Computed values

When a neutral Hf vacancy defect in Hf3N4 [I-43d, #220] (28-atom supercell, N-rich conditions) is calculated with LDA (remark: doubtful: it includes the strain energy of another functional's geometry), the formation energy is 7.92 eV.
We ran PBE+D3 on a neutral Al vacancy defect (site 1 of 2) in Al2Ga3InN6 [Cm, #8] (36-atom supercell, elemental reference states) (remark: doubtful: it includes the strain energy of another functional's geometry) and found that its formation energy is 9.07 eV.
When a neutral Cu vacancy defect in α-GaCuO2 (28-atom supercell, elemental reference states) is calculated with r²SCAN+D3(BJ)-ATM, the formation energy is 1.25 eV.
When a neutral Si vacancy (next to 4 Ge) in GeSi2C2Sn [P3m1] (36-atom cell, from the pure elements) is calculated with GGA-PBE, the formation energy is -1.04 eV.
We ran GGA-PBEsol on a neutral In vacancy in InAlN2 [R-3m] (under -0.5% of biaxial strain in the (0001) plane (on the ordered crystal's own axes), 28-atom cell, from the pure elements) (remark: doubtful) and found that its formation energy is 3.27 eV.
We ran LAK on a neutral Sc vacancy in Mg2Sc [P63/mmc] (24-atom cell, Mg-rich) (remark: doubtful: it includes the strain energy of another functional's geometry) and found that its formation energy is 1.93 eV.
We ran PET-OMat-S (machine-learned potential) on neutral interstitial C in C5Si [P3m1, #156] (biaxially strained by +0.75% in the (0001) plane ({111} in cubic notation), cell of 54 atoms, silicon-rich conditions) and found that its formation energy is 4.51 eV.
We ran PET-MAD-S 1.6 (machine-learned potential) on a neutral Al vacancy defect (site 3 of 4) in ordered Ga0.375Al0.625Sb [Cm, #8] (32-atom supercell, elemental reference states) and found that its formation energy is 2.64 eV.
When a neutral H interstitial in InAl2Sb3 [I-4m2] (30-atom cell, from the pure elements) is calculated with GGA-PBEsol, the formation energy is 1.41 eV.
We ran vdW-DF-C09 on a neutral Sb interstitial in BiSb3SeTe5 [Cm] (30-atom cell, from the pure elements) (remark: doubtful: it includes the strain energy of another functional's geometry) and found that its formation energy is 2.57 eV.
When a neutral Se vacancy defect in rhombohedral GeSe (32-atom supercell, Ge-rich conditions) is calculated with SevenNet-0 (machine-learned potential) (remark: doubtful: it includes the strain energy of another functional's geometry), the formation energy is 1.05 eV.
We ran optB86b-vdW on a neutral H interstitial in Ge [R-3m] (under +2% of biaxial strain in the (111) plane, 32-atom cell, from the pure elements) (remark: doubtful: it includes the strain energy of another functional's geometry) and found that its formation energy is 1.18 eV.
When a neutral Sb vacancy defect (8-fold site) in GaHf2Sb3 [P-4m2, #115] (24-atom supercell, elemental reference states) is calculated with r²SCAN, the formation energy is 2.30 eV.
We ran LAK on neutral interstitial Ti in TiSiC2 [R3m, #160] (28-atom supercell, elemental reference states) (remark: doubtful: it includes the strain energy of another functional's geometry) and found that its formation energy is 2.65 eV.
When neutral interstitial O in cubic MnBaO3 (40-atom supercell, elemental reference states) is calculated with r²SCAN (remark: doubtful: it includes the strain energy of another functional's geometry), the formation energy is 2.75 eV.
We ran PET-OMat-S (machine-learned potential) on neutral S on the In site in InS [C2/m, #12] (In-rich chemical potentials, 36 atoms per supercell, biaxial ε_∥ = +1% in (001)) (remark: doubtful: it includes the strain energy of another functional's geometry) and found that its formation energy is 3.20 eV.
When a neutral Al vacancy defect in AlInScN3 [P3m1, #156] (24-atom supercell, elemental reference states) is calculated with PET-OMat-S+D3(BJ) (machine-learned potential), the formation energy is 7.45 eV.
When a neutral Mo vacancy defect (site 2 of 3) in ordered W0.25Mo0.75S2 [Pmm2, #25] (24-atom supercell, elemental reference states) is calculated with LDA (remark: doubtful: it includes the strain energy of another functional's geometry), the formation energy is 7.10 eV.
We ran GGA-PBE on a neutral Ga vacancy (site 3 of 4) in Ga4AlPAs4 [P1] (30-atom cell, from the pure elements) (remark: doubtful) and found that its formation energy is 3.13 eV.
We ran r²SCAN+D3(BJ) on a neutral As vacancy defect (site 1 of 4) in ordered GaP0.2As0.8 [Cm, #8] (30-atom supercell, elemental reference states) (remark: doubtful: it includes the strain energy of another functional's geometry) and found that its formation energy is 3.80 eV.
When a neutral S vacancy defect (next to 3 Ti) in SnTiS4 [P-3m1, #164] (biaxially strained by -1.2% in the (0001) plane, supercell of 24 atoms, pure-element chemical potentials) is calculated with SevenNet-l3i5+D3(BJ) (machine-learned potential), the formation energy is 2.43 eV.
When a neutral O vacancy defect (site 2 of 2) in four-layer hexagonal RuBaO3 (40-atom supercell, elemental reference states) is calculated with MACE-MPA-0 (machine-learned potential), the formation energy is 3.94 eV.
When neutral interstitial Zn in ordered ZnS0.2Se0.8 [Cm, #8] (30-atom supercell, elemental reference states) is calculated with GGA-PBE, the formation energy is 2.65 eV.
We ran MACE-MPA-0 (machine-learned potential) on a neutral O vacancy defect (site 8 of 8) in ordered Zr0.25Ti0.75O2 [Pm, #6] (24-atom supercell, elemental reference states) (remark: doubtful) and found that its formation energy is 5.17 eV.